Computed values

r2SCAN run on rhombohedral Sc₃Zr₅N₈ (R-3m, #166), boron at an interstitial site finished: Δμ_tot of the cell upon incorporation of a single B atom = 0.00 μ_B
r2SCAN run on trigonal Hf₂TiC₃ (P-3m1, #164), boron at an interstitial site finished: Δμ_tot of the cell upon incorporation of a single B atom = 0.00 μ_B